DFT results

## a-InGaZnO (In:Ga:Zn = 1:3:2), O atom (bonded to 2 In, 1 Ga and 1 Zn; 3.88 Å from the defect) at interstitial H (charge -1; as H on metal; nearest metals Zn at 1.6 Å, Ga at 2.2 Å, Zn at 2.7 Å, Ga at 2.9 Å and In at 3.0 Å)
r2SCAN results
remark: such values missed their lab check; a learned potential made the glass; usually not the lowest form at this charge
C_Q (e²qQ/h) of ¹⁷O: 2.80 MHz
asymmetry η_Q of the quadrupole coupling tensor: 0.36